Computed values

LiCaSn (P-6m2), r2SCAN structure / r2SCAN / ballistic conductance per area (across the (0001) plane) 0.180 ×10¹⁵ S/m² / ballistic conductance per area (across the (10-10) plane) 0.219 ×10¹⁵ S/m² / ballistic conductance per area (across the (11-20) plane) 0.225 ×10¹⁵ S/m² / ballistic conductance per area (across the (10-11) plane) 0.221 ×10¹⁵ S/m²